Calculated properties

unpassivated a-HfO₂ slab without adsorbates, inhibitor layer of aniline (bound by aniline → C6H6N* + H*), 1.19 nm² supercell; ωB97M-V//r2SCAN+rVV10 (remark: r2SCAN+rVV10 missed its lab check on layers' densities and losses; one patch of a glass that a learned potential made); saturation coverage, until sites run out or further molecules gain over 0.5 eV less than the first: 1.7 molecules per nm²